We ran HISS on Zr6CoSn2 (P-62m) (remark: doubtful: a missing or small moment may come from starting with too little spin, or none) and found that its density of states within about 0.4 eV of the Fermi level is 0.681 states/eV per atom.
We ran r²SCAN on a substitutional gallium impurity at the iron site (site 1 of 2) in iron(II,III) oxide (Amm2) (1 out of 18) and found that its density of states within about 0.4 eV of the Fermi level is 0.245 states/eV per atom, its spin polarisation near the Fermi level is -19.20 %, its net spin moment of the cell is 5 μB and its largest spin moment on one atom is 3.896 μB.
We ran HSE12s on La2Pt5Zn5 (Pmmm) and found that its density of states within about 0.4 eV of the Fermi level is 0.380 states/eV per atom.
When Nb5Pt (P-1) is calculated with HSE, the density of states within about 0.4 eV of the Fermi level is 0.609 states/eV per atom.
When Zr5Pb3Te (P6_3/mcm) is calculated with r2SCAN+SOC, the density of states within about 0.4 eV of the Fermi level is 0.472 states/eV per atom.
When a substitutional vanadium impurity at the hafnium site in Hf2CSn (R-3m) (1 out of 14) is calculated with r²SCAN, the density of states within about 0.4 eV of the Fermi level is 0.473 states/eV per atom.
When Sn4AsSeS2 (P2/m) is calculated with r2SCAN+rVV10, the density of states within about 0.4 eV of the Fermi level is 0.338 states/eV per atom.
When VMo3Ga2C2 (P3m1) is calculated with LDA, the density of states within about 0.4 eV of the Fermi level is 0.617 states/eV per atom.
When a neutral vacant palladium site (next to 6 In and 3 La) in LaPdIn (P31m) (27-atom simulation cell) is calculated with r²SCAN, the density of states within about 0.4 eV of the Fermi level is 0.649 states/eV per atom.
When Ti3Mo3Al2 (R32) is calculated with vdW-DF3-opt2, the density of states within about 0.4 eV of the Fermi level is 1.107 states/eV per atom.
We ran mBEEF on Ca2MgAg3Al4 (P-4m2) and found that its density of states within about 0.4 eV of the Fermi level is 0.478 states/eV per atom.
We ran r2SCAN+D3(BJ) on W2V2S5Te3 (Pm) and found that its density of states within about 0.4 eV of the Fermi level is 0.506 states/eV per atom.
We ran r²SCAN on Y substituting for Pa in Pa (I4/mmm) (1 in 32) and found that its density of states within about 0.4 eV of the Fermi level is 2.035 states/eV per atom.
We ran r²SCAN on a neutral Y vacancy in LaYPd6 (P4/mmm) (32-atom cell) and found that its density of states within about 0.4 eV of the Fermi level is 0.605 states/eV per atom.
When a neutral Mg vacancy (6-fold site) in Mg3Ni4P4 (C2/m) (33-atom cell) is calculated with GGA-PBEsol, the density of states within about 0.4 eV of the Fermi level is 0.430 states/eV per atom.
We ran GGA-PBEsol on a neutral copper-on-silicon antisite (site 3 of 3) in Ca2Cu4Si3P (P4mm) (40-atom simulation cell) and found that its density of states within about 0.4 eV of the Fermi level is 0.280 states/eV per atom.